Computed values

clean Si-Co-Si trilayer-terminated CoSi2(111) with adsorbed HF, undissociated, 0.91 molecules/nm² by rev-vdW-DF2 (remark: not checked against measurements) -> adsorption energy (negative if bound) -0.21 eV